Simulation summary

Q: What does GGA-PBE give for Zn2InAl3O8 (Cm)?
A: The cell length a is 17.25 Å, the unit-cell parameter b is 3.179 Å and the c is 5.543 Å.

Task: estimate the GGA-PBEsol result for B20 cobalt monosilicide (P2_13, no. 198).
Answer: cell length a 4.385 Å, calculated density 6.855 g/cc, average nearest-neighbor distance 2.297 Å and minimum nearest-neighbour distance 2.297 Å
In experiments on CoSi (P213), a = 4.43 Å (cubic) and the density is 6.57 g/cm³.